DFT results

DFT-r2SCAN gives ScAl7N8 [P3m1] a theoretical band gap of 4.7 eV.
r²SCAN+rVV10 predicts that ScSbS$_{3}$ [Pnma, No. 62] has a density of 3.26 g/cm3, a signed distance to the hull of all other phases (positive above) of 35 meV atom⁻¹ and a cohesive energy of 4.48 eV atom⁻¹.
DFT-r2SCAN predicts that MgCd$_{2}$As$_{2}$ [I4$_{1}$/acd, No. 142] has a shear modulus of elasticity of 23 GPa and a tensile modulus of 61 GPa.
r²SCAN's bands fitted to HSE06's (with spin-orbit coupling) gives AgCu$_{3}$O$_{2}$ [R-3m, No. 166] (temperature: 600, bands: hse06, doping: 21) a HSE06+SOC band gap of the bands used (negative for band overlap) of 1.82 eV.